Simulation summary

[DFT-r2SCAN] Na15Sc7Ir8O30 (C2/m), (310) surface: ionization potential = 3.59 eV